Computed values

tetragonal Ti5Ni4Ir in P4/mmm, #123
functional: DFT (r2SCAN)
reflectance (450 nm): 50 %
reflectance (550 nm): 42 %
reflectance (633 nm): 39 %
reflectance (650 nm): 41 %

tetragonal CaNiPdAs2 in I-4m2, #119
functional: DFT (r2SCAN)
reflectance (450 nm): 47 %
reflectance (550 nm): 43 %
reflectance (633 nm): 46 %
reflectance (650 nm): 46 %

ZrPt7 in I4/mmm
functional: DFT (r2SCAN)
reflectance (450 nm): 56 %
reflectance (550 nm): 64 %
reflectance (633 nm): 69 %
reflectance (650 nm): 68 %

La3Mg3PdAu2 in P-62m
functional: DFT (r2SCAN)
reflectance (450 nm): 53 %
reflectance (550 nm): 61 %
reflectance (633 nm): 61 %
reflectance (650 nm): 62 %